Within ωB97X-D3(BJ), the reactant complex of the gas-phase oxidative addition CuCp + HI → CuHCpI (2S+1 = 1) is found to have an entropy relative to the separated reactants at 298 K and 1 bar of -103.0 J/(mol K) and a Hirshfeld group charge Q of the atoms originating from the first reactant of -0.16 e.
interstitial O near the interface of SiO2 with the ±c faces of 4H-SiC (4.9 Å into the 4H-SiC from interface 2, the C face, (000-1), of 4H-SiC against SiO2, bonded to 1 C + 2 Si at charge +2, bonded to 3 Si at charge -2, Fermi level at the VBM of 4H-SiC, against O2 molecules) was studied in r2SCAN (remark: one site in one model; not checked against measurements), where its formation energy of the +2 charge state equals 1.29 eV, its formation energy of the +1 charge state equals 0.85 eV, its formation energy of the 0 charge state equals 0.66 eV, its formation energy of the -1 charge state equals 3.58 eV and its formation energy of the -2 charge state equals 5.35 eV.
An O atom (of a hydroxyl; neighbours Zn at 2.02 Å (which has 4 O), Ga at 2.10 Å (5 O), Zn at 2.28 Å (3 O); H at 0.967 Å; 0.97 Å from the defect) at interstitial H (charge -1; as a hydroxyl; nearest metals Zn at 2.3 Å, Zn at 2.5 Å, Ga at 2.6 Å, Ga at 2.6 Å and Zn at 2.7 Å) in amorphous In-Ga-Zn oxide (In:Ga:Zn = 1:3:6) was studied in r2SCAN ΔSCF (remark: a learned potential made the glass; it may ionize in a larger cell; metals trap two of the electrons, and in HSE06 such forms are almost never as stable as charge +1; without the cell's charged background, about 0.2 eV higher per unit of positive charge), where its O 1s XPS binding energy shift vs. the mean over O atoms in the defect-free film equals 0.97 eV.
The 15 O atoms (those within 4 Å of the defect) at an O vacancy with one H 2.2 Å away (charge -1; as H on metal; the missing O was bonded to 2 In and 1 Zn; the metals nearest to the vacant site are In at 1.6 Å, In at 1.8 Å, Zn at 2.3 Å, In at 3.2 Å and In at 3.3 Å) in amorphous In-Zn oxide (In:Zn = 1:1) was studied in r2SCAN (remark: not checked against measurements; a learned potential made the glass; the structure isn't a minimum in HSE06; it may ionize in a larger cell; metals trap two of the electrons, and in HSE06 such forms are almost never as stable as charge +1; without the cell's charged background, about 0.2 eV higher per unit of positive charge), where its average initial-state O 1s core-level binding energy shift relative to the same atoms in the defect-free structure equals -0.04 eV.
The N-H pair (N_O–H_i) in theta-alumina (charge +1, spin 1/2, on the O site with 3 Al at a mean 1.79 Å, about C1 symmetry, nucleus: Al with 5 O at 1.87 to 2.03 Å and 1 N at 1.91 Å, 1.91 Å from the atom with the most spin) was studied in HSE06 (remark: this charge is never the stable one; the isotropic part lacks core polarization), where its smallest-magnitude principal value of the ²⁷Al hyperfine tensor equals -26.8 MHz, its principal ²⁷Al hyperfine coupling of second-largest magnitude equals -29.0 MHz and its principal ²⁷Al hyperfine coupling of largest magnitude equals -29.5 MHz.
A surface Ta atom (bonded to 10 Ta, and to C of the adsorbate; level with the adsorbate-free surface's top heavy atom) beside the adsorbed product of the step Et* → CH2=CH2* + H* (earlier: Et is adsorbed alone) on clean Ta(110) (surface coverage 0.81 nm⁻²) was studied in r2SCAN+rVV10 (remark: the product may have lower forms), where its lower end of the Ta–Ta bond-length range equals 2.79 Å, its max. Ta-Ta bond distance equals 3.33 Å and its tantalum–carbon bond distance to the adsorbate equals 2.43 Å.
Within r2SCAN, Si at the coincidence-lattice interface of Ru(0001) on Ti(0001) (one impurity atom per 1.01 nm², near-coincidence match of 16:13 surface cells, in-plane rotation 13.9°, misfit accommodated by straining the titanium 2.2% and 2.2%) (remark: not checked against measurements; an idealized interface, with no sites tried inside the Ti; a lower structure may exist; the conductor would break within itself first) is found to have a segregation energy E_seg^surf for the Ti free surface exposed by fracture, measured from a substitutional bulk Ru site (< 0 if bound) of 0.15 eV.
A Si atom (bonded to 4 Si at 2.33 to 2.36 Å; 2.6 Å from the defect's centre; 7.9 Å into the Si from the other interface) at interstitial H (charge -1; 8.5 Å into the Si from the interface) in a stack of SiO2 on Si(111) was studied in HSE06 ΔSCF (remark: atoms' shifts narrowly missed their lab check; one small model of the interface; the frozen core made Si's shifts 12% too large in test molecules), where its Si 2p CLS vs. the average BE inside defect-free Si equals -0.56 eV.
Within RPBE, diffusion of the pair of substitutional Cl and a vacancy on Ti sites along the (131) twin boundary in C54 TiSi2 (cell setting with a < b < c) (remark: not checked against measurements; may depend on the cell's width; the defect's lowest form includes an antisite, and might come apart) is found to have an energy of the defect at the boundary minus that of the same defect in bulk TiSi2 of -1.87 eV.
A surface Ga atom (bonded to 3 O, and to O of the adsorbate; 0.2 Å below the adsorbate-free surface's top heavy atom) beside reacted MoO2Cl2 (split into ClMoO2 (on Ga and O) and Cl (on Ga)) on bare β-Ga2O3(010) (coverage 0.73 per nm²) was studied in r2SCAN ΔSCF on r2SCAN+rVV10 geometries (remark: its lab check passed, but had no case like this; the surface is metastable, as it has a lower form; other products may be lower), where its gallium 2p3/2 core-electron binding energy shift (ΔCEBE) from the same level in the substrate equals -0.14 eV, its initial-state contribution to the Ga 2p3/2 core-level shift relative to the substrate peak equals -0.07 eV and its Ga 2p3/2 final-state shift vs. the substrate line equals -0.07 eV.
An O atom (bonded to 2 In and 1 Zn; 2.96 Å from the defect) at an O vacancy with one H 2.5 Å away (charge -1; as H on metal; the missing O was bonded to 4 In; the metals nearest to the vacant site are In at 1.9 Å, In at 2.0 Å, In at 2.5 Å, In at 2.7 Å and Ga at 3.6 Å) in amorphous InGaZnO4 of low density (5.53 g/cm³) was studied in LAK on r2SCAN geometries (remark: such values missed their lab check; a learned potential made the glass; metals trap two of the electrons, and in HSE06 such forms are almost never as stable as charge +1; includes a lasting rearrangement of the glass), where its ¹⁷O QCC (C_Q) equals 4.61 MHz.
Bi diffusion via vacancies in nickel monoaluminide (No. 221) (from Bi_Ni plus V_Ni, ground-state pair has Bi moved to the Al sublattice, rich-limit chemical potentials from the elements or vanishing vacancy formation energy, competing compounds neglected) was studied in PBEsol on r2SCAN geometries (remark: the same calculation in r2SCAN missed its lab check; may not be converged with the cell's size; an upper bound; diffusion in real samples may be far faster), where its diffusion activation energy at the equilibrium vacancy concentration under Ni-rich conditions equals 2.86 eV and its diffusion activation energy at the equilibrium vacancy concentration under Al-rich conditions equals 1.74 eV.
rutile-phase TiO2 containing 2 Ga in place of Ti and 1 vacant O site per 8 formula units (most energetically favorable configuration examined, (101) film epitaxially constrained to the IrO2 lattice, symmetry P1) was studied in PBEsol (remark: not checked against measurements; for one orientation of the dopants; the film keeps a shear from its dopants' order), where its in-plane film strain due to the basal lattice mismatch (positive if tensile) equals -2.65 % and its in-plane misfit strain from the c lattice constant (tensile positive) equals 6.28 %.
Within r2SCAN+rVV10, the band of the skeletal bend at C bonded to three C and Ru (2 modes per cell) at the reacting site after the step O-H* + Ru(EtCp)(dmpd) → O-Ru(EtCp)* + Hdmpd (dmpd = 2,4-dimethylpentadienyl) on hydroxylated (-111) face of monoclinic-phase HfO2 with singly coordinated OH at 2.3 nm⁻² and bridging OH at 2.3 nm⁻² (in-plane cell area of 1.3 nm²) (remark: the product may have lower forms) is found to have an assigned motion's contribution to the vibrational band of 26 %.
Within PBEsol on HSE06 geometries, a substitutional Bi impurity at the In site in cubic indium oxide (charge +1, spin 1/2, on the In site with 6 O at a mean 2.19 Å, about C2 symmetry, nucleus: In with 6 O at 2.13 to 2.22 Å, 3.89 Å from the atom with the most spin, mean of 2 alike) (remark: the isotropic part lacks core polarization) is found to have an A_iso(¹¹⁵In) of 37.0 MHz and an axial hyperfine parameter b for indium-115 (with A∥ = a + 2b) of 1.20 MHz.
An O atom (bonded to 2 In and 1 Ga; 3.29 Å from the defect) at an O vacancy (charge 0; the missing O was bonded to 3 In; nearest metals In at 1.5 Å, In at 2.3 Å, In at 2.8 Å, In at 3.8 Å and In at 3.9 Å) in a-InGaZnO (In:Ga:Zn = 4:1:1) was studied in LAK on r2SCAN geometries (remark: such values missed their lab check; a learned potential made the glass; includes a lasting rearrangement of the glass), where its ¹⁷O QCC (C_Q) equals 5.11 MHz.